DFT results

Q: What does GGA-PBEsol give for the (11-20) face of rhombohedral Ni3Cu (space group No. 166) (4.9 Å film)?
A: The surface energy is 2.6 J/m².

Task: estimate the AM05 result for Ti substituting for Sc in Sc4Zr (space group C2/m) (1 in 24).
Answer: density of states within about 0.4 eV of the Fermi level 1.575 states/eV per atom

Task: estimate the HSE result for the (100) face of orthorhombic CaAu2Zn5 (space group No. 71) (9.5 Å film).
Answer: theoretical band gap 0.0 eV

Task: estimate the HISS result for the (001) face of orthorhombic Sc5TiIn6 (space group No. 71) (6.6 Å film).
Answer: theoretical band gap 0.0 eV

Q: What does r²SCAN give for the (11-20) face of trigonal BaMnWO6 (space group No. 149) (5.1 Å film)?
A: The surface energy is 0.7 J/m².

Task: estimate the HSE result for the (100) face of tetragonal LaInO (space group No. 129) (10.1 Å film) (remark: doubtful).
Answer: work function 2.2 eV

Q: What does optB88-vdW give for the (110) face of cubic OsAl (space group No. 221) (12.7 Å film)?
A: The work function is 5.1 eV.

Task: estimate the GGA-PBEsol result for the (110) face of tetragonal Ru4IrNiAl4 (space group No. 99) (8.3 Å film).
Answer: density of states within about 0.2 eV of the Fermi level 0.989 states/eV per atom